1. monoclinic HfO2, C(O)-Cu(i) associate: HSE06 (remark: C_O–Cu_i(+5) may not be converged; a level of C_O–Cu_i may be missing) metastable (+6/+5) defect level above the top of the valence band 1.14 eV, metastable (+6/+5) defect level below the bottom of the conduction band 4.55 eV
2. monoclinic O2Zr, Ca(Zr)-Ti(Zr) associate: r2SCAN (remark: the host may rearrange around Ca_Zr–Ti_Zr(0)) metastable (0/-1) defect level above the top of the valence band 0.78 eV